Simulation summary

| Formula | Method | Remark | High-frequency relative permittivity (ε_∞) | Static dielectric constant (electronic + ionic) |
|---|---|---|---|---|
| a-Si14.6Al11.3Hf10.6O55.2N8.2 | r2SCAN+rVV10 | a learned potential made the glass | 3.20 | 9.46 |
| a-Ta22.7Si6.8O70.5 | r2SCAN+rVV10 | a learned potential made the glass | 3.81 | 15.5 |
| a-SiAsSe (atomic ratio Si:As:Se = 36:28:36) | r2SCAN+rVV10 | a learned potential made the glass | 7.26 | 9.51 |
| a-GeAsSe (atomic ratio Ge:As:Se = 25:10:65) | r2SCAN+rVV10 | a learned potential made the glass | 6.43 | 10.0 |
| amorphous Si95B5 oxynitride with 5% N | r2SCAN+rVV10 | a learned potential made the glass; the cells have voids | 2.22 | 3.92 |
| a-Al34.1Nb4.2O61.7 | r2SCAN+rVV10 | a learned potential made the glass | 3.10 | 9.97 |
| amorphous Zn52Ge28W20 oxide | r2SCAN+rVV10 | a learned potential made the glass | 3.59 | 11.6 |
| a-In18.9Hf11.3Ga7.5O62.3 | r2SCAN+rVV10 | a learned potential made the glass | 4.18 | 16.2 |
| amorphous Nb68La32 oxide | r2SCAN+rVV10 | a learned potential made the glass | 4.36 | 23.9 |
| a-B22.9Ca7.2Si6.4Al3.6O59.8 | r2SCAN+rVV10 | a learned potential made the glass | 2.45 | 6.28 |
| amorphous Sb23Ge9In5Se63 | r2SCAN+rVV10 | a learned potential made the glass | 9.35 | 20.3 |
| a-Al17.6Si11.7Y9.8O53.6N7.3 | r2SCAN+rVV10 | a learned potential made the glass | 3.13 | 10.4 |
| a-SiB:H (27 at.% Si, 36 at.% B and 37 at.% H, mass density 2.069 g cm⁻³) | r2SCAN+rVV10 | a learned potential made the glass | 11.6 | 16.2 |
| a-Si29.1B5.1O65.8 | r2SCAN+rVV10 | a learned potential made the glass | 2.09 | 3.58 |
| a-Hf20.3La8Si4.9Al1.7O65 | r2SCAN+rVV10 | a learned potential made the glass | 3.93 | 18.5 |
| a-GeAsTe (atomic ratio Ge:As:Te = 27:43:30) | r2SCAN+rVV10 | a learned potential made the glass | 15.9 | 21.8 |